Q: What does DFT (r2SCAN) give for Al8Mo (space group I4/mmm) (remark: without LO-TO splitting)?
A: The top zone-centre optical mode is 340 cm^-1.

Q: What does PET-MAD-S 1.6 (machine-learned potential) give for HgCd2SeTe2 (space group Imm2) (remark: without LO-TO splitting)?
A: The top zone-centre optical mode is 135 cm^-1.

Q: What does PET-OMAD-S+D3(BJ) (machine-learned potential) give for C17H22B10 (space group P-1) (pressurized to 0.5 GPa) (remark: without LO-TO splitting)?
A: The top zone-centre optical mode is 3123 cm^-1.

Q: What does MACE-MPA-0 (machine-learned potential) give for Ga4Ni2CoCa (space group R-3m) (remark: without LO-TO splitting)?
A: The top zone-centre optical mode is 206 cm^-1.

Task: estimate the MACE-MPA-0 (machine-learned potential) result for Al5CuFeLa (space group Imm2) (remark: without LO-TO splitting).
Answer: top zone-centre optical mode 404 cm^-1

Q: What does DFT-PBEsol give for Al2CaS4 (space group I422) (+0.8% uniaxial deformation along [100]) (remark: without LO-TO splitting)?
A: The top zone-centre optical mode is 508 cm^-1.

Task: estimate the PET-MAD-S 1.6 (machine-learned potential) result for Mg4Zn3CdSe8 (space group C2) (remark: without LO-TO splitting).
Answer: top zone-centre optical mode 308 cm^-1

Q: What does PET-OMat-S (machine-learned potential) give for CaSn4Se5 (space group R-3m) (remark: without LO-TO splitting)?
A: The top zone-centre optical mode is 208 cm^-1.

Task: estimate the SevenNet-0 (machine-learned potential) result for AuIrTi4 (space group P4/mmm) (remark: without LO-TO splitting).
Answer: top zone-centre optical mode 257 cm^-1

Task: estimate the SevenNet-l3i5 (machine-learned potential) result for CoRh2As (space group I4/mmm) (remark: without LO-TO splitting).
Answer: top zone-centre optical mode 194 cm^-1

Task: estimate the r2SCAN+D3(BJ) result for C13H10N4S5 (space group C2) (at 1 GPa) (remark: without LO-TO splitting).
Answer: top zone-centre optical mode 3400 cm^-1

Q: What does rVV10 give for C4O2Se4 (space group P21/c) (remark: without LO-TO splitting)?
A: The top zone-centre optical mode is 1641 cm^-1.